{"formula": "Ru segregated to a substitutional site at the Σ5 (210)[001] STGB in fcc Cu", "case": "areal density of 1 Ru per 0.14 nm² of interface, extension normal to the interface at 0 K, in-plane cell vectors frozen, 30-site bicrystal, minimum width 3.6 Å, interfaces 12 Å apart, strain relative to the Ru-free bicrystal length, tensile stress positive", "xc": "r²SCAN", "normal component of stress at 18% extension [GPa]": 19.9, "normal component of stress at 21% extension [GPa]": 21.1, "normal component of stress at 24% extension [GPa]": 21.9, "normal component of stress at 27% extension [GPa]": 22.2, "normal component of stress at 28.5% extension [GPa]": 22.3, "normal component of stress at 29.25% extension [GPa]": 22.2}